Calculated properties

CdHgZnS3 (11-20) surface (space group P3m1), 6.0-Å-thick slab by GGA-PBEsol => E_surf 0.37 J m⁻²
gallium antimonide-I (110) surface, 11.0-Å-thick slab by PET-OMat-S+D3(BJ) (machine-learned potential) => E_surf 0.67 J m⁻²